With isotropic Eliashberg theory in r2SCAN, we obtain for NbV<sub>2</sub> [Fd-3m] (spin-orbit: if heavy) a r2SCAN superconducting transition temperature from isotropic Eliashberg theory including any spin-orbit correction of 15.3 K.